{"formula": "monoclinic ordered Bi2Se0.5Te2.5", "sg": "Cm", "case": "at 4 GPa", "xc": "rev-vdW-DF2", "average volume per atom [Å3/atom]": 30}
{"formula": "tetragonal Hf2Si", "sg": "I4/mcm", "xc": "PET-OMat-S (machine-learned potential)", "average volume per atom [Å3/atom]": 19}
{"formula": "tetragonal Sn2GeSiO8", "sg": "I-4", "case": "+1.5% biaxial strain in the (100) plane", "xc": "DFT (PBEsol)", "average volume per atom [Å3/atom]": 10}
{"formula": "monoclinic GeZn2O3", "sg": "C2", "xc": "DFT (PBE)", "average volume per atom [Å3/atom]": 13}